Simulation summary

[RPBE at r2SCAN's lattice] Si, substitutional Sn dopant paired with a substitutional N dopant (SnSi–NSi), defect charge -1, Cs symmetry, near-C3v geometry: average N–Si bond length (3 bonds of the defect N, 64-site supercell, single k-point) = 1.863 Å